| compound | space group | functional | remark | aggregate shear-wave velocity V_S [km/s] | elastic Debye temperature θ_D [K] |
|---|---|---|---|---|---|
| La5PdSn2 | I4/mmm | PBEsol | - | 1.651 | 181.6 |
| BeHgZnSe3 | Imm2 | PBEsol | - | 2.044 | 242.0 |
| monoclinic Lu4O4H3F | Pm | SevenNet-l3i5 (machine-learned potential) | - | 2.433 | 354.1 |
| Mo2SnPbO8 | P21 | PET-OMAD-S (machine-learned potential) | - | 1.647 | 213.0 |
| Na2LaBiS4 | P2/m | PBEsol | - | 2.348 | 268.7 |
| monoclinic Ag2Ga2STe3 | C2 | HISS+SOC | - | 1.880 | 206.6 |
| Ni4Cu3 | R3 | PBEsol | - | 2.969 | 448.9 |
| Cs2Li2Cd2Se3S | C2 | PBEsol | - | 1.780 | 196.6 |
| orthorhombic CdZn2HgSTe3 | Amm2 | PET-OMat-S (machine-learned potential) | - | 1.732 | 185.0 |
| monoclinic CdHg3Sn4S4 | Cm | PBEsol | - | 1.137 | 129.6 |
| MoW3O8 | Pm-3m | HSE06 | - | 4.212 | 648.6 |
| monoclinic CuBSSe | Cc | PBEsol | - | 3.404 | 456.5 |
| rhombohedral BiSb7 | R3m | HSE06 | - | 1.877 | 195.0 |
| monoclinic SrPb5Te6 | C2/m | PBEsol | - | 1.766 | 180.6 |
| tetragonal SiGeC2 | P-4m2 | r2SCAN | - | 6.219 | 913.0 |
| orthorhombic InAlB2P4 | Pmm2 | PBEsol | - | 4.232 | 548.6 |
| triclinic CsTaOBrCl3 | P1 | PBEsol | - | 1.297 | 139.6 |
| triclinic Cu4Sn2S2TeSe3 | P1 | MACE-MPA-0 (machine-learned potential) | - | 1.794 | 209.2 |
| MgZn3O4 | P-43m | PBEsol | - | 2.843 | 418.5 |
| orthorhombic Zr3GeO8 | Pmmm | HSE06 | - | 4.306 | 626.1 |
| monoclinic Mg2Sn2P3As | C2 | SOGGA | - | 2.528 | 287.5 |
| orthorhombic VRuPtPd | Pmmm | PBEsol | - | 3.244 | 448.4 |
| orthorhombic Ir2PtNi | Pmmm | PBEsol | - | 2.677 | 374.4 |
| orthorhombic BaCa5HfO8 | Immm | PBEsol | - | 3.628 | 483.4 |
| Ca4NPTe | Cmcm | PBEsol | - | 3.278 | 377.8 |
| monoclinic Ru4As6BiP | Cm | PBEsol | - | 3.442 | 441.1 |
| tetragonal Ti6Co4CuAg | I4/mmm | EAM (force field) | doubtful: it relaxed to a cell whose proportions differ from the given one's by over 8% | 2.420 | 329.1 |
| RuZr | R-3m | PBEsol | - | 3.016 | 391.5 |
| monoclinic PbSb2O6 | C2/m | HSE06 | - | 2.627 | 351.6 |
| monoclinic Cu4Zr2Se3S3 | Cm | PBEsol | - | 2.036 | 252.9 |
| tetragonal SrCaZn2Cl8 | I-4 | PET-MAD-S 1.6 (machine-learned potential) | - | 2.264 | 260.7 |
| tetragonal Al3As2Sb | I-4m2 | HSE06 | - | 3.189 | 361.1 |